Simulation summary

| crystal | system | theory | remark | result |
|---|---|---|---|---|
| an adlayer of atomic H on N/Ti-terminated TiN(100) | 1.07 nm² cell | r2SCAN+rVV10//rev-vdW-DF2 | not checked against measurements; at best metastable in rev-vdW-DF2 | mean formation energy per adsorbate at 13.0 per nm², against H2(g) 0.34 eV; mean formation energy per adsorbate at 20.5 per nm², against H2(g) 0.44 eV; mean formation energy per adsorbate at 22.4 per nm², against H2(g) 0.44 eV |
| cubic SiC (3C, F-43m) with 3.7% of the carbon atoms replaced by antimony (1.8×10²¹ cm⁻³) | non-SOC calculation, ordered array of neutral impurities, host at its undoped r2SCAN lattice constants | HSE06 on r2SCAN geometries | not checked against measurements; the valence band edge is ill-defined | change in energy with doping of the lowest level arising from valence band edge splitting -0.345 eV; lowest-sublevel spectral weight of the split valence band edge Ev 60 %; dopant-induced energy shift of the second-lowest-lying state split from the valence-band edge 0.770 eV; spectral weight carried by the second-lowest component of the split valence band maximum 35 % |
| bare Ru(0001) | C atom (in C2H6NSi; bonded to 3 H and N; one of 2 alike) of reacted SiH3(NMe2) (split into C2H6NSi (on Ru) and 3 × H (on Ru)), coverage 0.99 per nm² | r2SCAN on r2SCAN+rVV10 geometries | other products may be lower | ground-state Bader charge of C 0.32 e |
| gadolinium and titanium co-doped monoclinic ZrO2 (P21/c) on 12.5% and 6.25% of cation sites respectively, with 3.12% of O sites vacant for charge compensation | fully relaxed, single Zr26Gd4Ti2O62 SQS | HSE06 on r2SCAN+rVV10 geometries | not checked against measurements; the polar phase is strongly distorted | energy relative to the polar o-phase (Pca2_1) -30.4 meV per formula unit |
| transition state of the gas-phase reaction Hf(CH3)2Cp2 + cyclo[OSiH2OSiH2OSiH2] → Hf(OSiH2OSiH2OSiH2(cyclo[CHCHCHCHCH]))(CH3)2Cp | singlet path; second reactant: a molecular model of a siloxane ring of three Si; surface modeled: silica | ωB97X-D3(BJ) | another of the model's groups binds in the highest saddle, which may lie too low | length of the breaking Hf–C bond 2.57 Å; Mayer bond order for the Hf-C bond being cleaved 0.70; length of the breaking Si–O bond 1.73 Å; Mayer bond order for the Si-O bond being cleaved 0.82; Hf-O distance (forming bond) 2.26 Å; MBO of the forming Hf–O bond 0.28 |
| the reaction CH3N(CH)CH3* → CH3N(CH)CH2* + H* on Ir(111) | - | harmonic transition-state theory on optB88-vdW//rev-vdW-DF2 | the same calculation in rev-vdW-DF2 missed its lab check on barriers | log10 of the rate constant of the forward reaction in s⁻¹ at 200 °C 4.0; log10 of the rate constant of the forward reaction in s⁻¹ at 300 °C 5.6; log10 of the rate constant of the forward reaction in s⁻¹ at 400 °C 6.7; log10(k_rev/s⁻¹) at 300 °C, per site at unit coverages 4.1 |
| amorphous InGaZnO4 of low density (4.75 g/cm³) | O atom (bonded to 2 In, 1 Ga and 1 Zn; 3.03 Å from the defect) at an O vacancy (charge +2; the missing O was bonded to 2 In and 1 Zn; nearest metals In at 2.5 Å, Zn at 2.6 Å, In at 2.7 Å, Ga at 3.3 Å and Ga at 3.6 Å) | r2SCAN | such values missed their lab check; a learned potential made the glass; the structure isn't a minimum in HSE06; includes a lasting rearrangement of the glass; the sign means little, as η is near 1 | C_Q (e²qQ/h) of ¹⁷O 3.32 MHz; EFG asymmetry parameter η 0.96 |
| zinc blende Al0.75Sc0.25N with Ge on 6.25% of the cation sites and compensating vacancies on 2.08% of the cation sites | stress-free, one quasi-random Al32Sc12Ge3N48 cell | r2SCAN+rVV10 | not checked against measurements | energy relative to the wurtzite phase 100.0 meV per formula unit |
| decomposition of adsorbed CH3N(C)CH to adsorbed CH3NC and adsorbed CH on the W(110) surface | - | RPBE//rev-vdW-DF2 | not checked against measurements | reaction energy with each species adsorbed separately -1.43 eV |
| OH-covered SiO2 (101) surface (α-cristobalite model) with 4.9 (Si-O)3Si-OH groups per nm² | etch step (*O)SiF3 + HF(g) → *OH + SiF4(g) (HF breaking the last Si-O back bond, with a neighbouring group of the surface as the proton's relay; once the site has reacted with 2 HF), 1.63 nm² supercell | r2SCAN+rVV10 | this method missed its lab check on barriers | barrier height measured from the adsorbed state 1.60 eV; ETS − E_separated reactants 0.88 eV; reverse reaction barrier with the products still adsorbed 1.40 eV |
| Σ3 (22-1)/(001)[1-10] asymmetric tilt grain boundary in fcc Cu | - | PBEsol + Landauer transport | the same calculation in r2SCAN missed its lab check | area-specific resistance 0.126 fΩ m²; 1 − T̄ for electrons incident from the (22-1) grain (T̄ = mean transmission probability) 13.5 %; 1 − T̄ for electrons incident from the (001) grain (T̄ = mean transmission probability) 11.2 %; conductance per area from the Landauer formula 0.9859 ×10¹⁵ S/m² |
| OSG network (SiCOH) of composition Si22C22O33H66 with as many CH3 groups as silicon atoms | one H2 molecule, bottleneck geometry for a single cell: centre to nearest atom of the empty glass 1.74 Å, shortest guest–glass separation H···H 2.20 Å | PBE0-D3(BJ) on r2SCAN+rVV10 geometries | not checked against measurements; the glass is a bond-switching model | permeation barrier (highest point on the lowest-barrier path through the glass, relative to the free gas) 0.03 eV; overall diffusion barrier along the optimal minimum-energy path (MEP) through the glass, referenced to the lowest-energy site 0.15 eV |
| gaseous TiBr3 | name: titanium tribromide | binary-encounter-Bethe (BEB) theory on Hartree-Fock orbitals with an ωB97M-V threshold | not checked against measurements; its ionization threshold is unsure; Hartree-Fock's electronic state may differ from DFT's | total EI cross section (10 eV) 0.0897 Å²; total EI cross section (12 eV) 0.347 Å²; total EI cross section (15 eV) 2.76 Å²; total EI cross section (20 eV) 6.69 Å²; total EI cross section (30 eV) 11.1 Å²; total EI cross section (50 eV) 14.2 Å² |
| amorphous In-Ga-Zn oxide (In:Ga:Zn = 1:3:6) | O atom (bonded to 1 Ga and 3 Zn; 3.56 Å from the defect) at interstitial H (charge +1; as a hydroxyl; nearest metals Ga at 2.4 Å, Zn at 2.4 Å, Ga at 2.6 Å, In at 2.9 Å and Ga at 3.1 Å) | HSE06 on r2SCAN geometries | such values missed their lab check; a learned potential made the glass | C_Q (e²qQ/h) of ¹⁷O -2.26 MHz |
| lone Cu atom on a substrate-free pristine 1H-MoTe2 single layer | - | rev-vdW-DF2 on r2SCAN+rVV10 geometries | not checked against measurements | through-sheet diffusion barrier from the deepest site 0.94 eV |
| asymmetric coincidence-site-lattice boundary Σ23 (5 -14 3)/(-5 -13 6) in bcc Mo, misoriented by 40.5°, with interstitial O | MLIP stability rank 3/86 (rank 1 most stable), solute coverage 0.66 atoms/nm² | r2SCAN | not checked against measurements | impurity segregation energy from the most stable site in the molybdenum bulk (negative if the impurity is bound) -2.46 eV |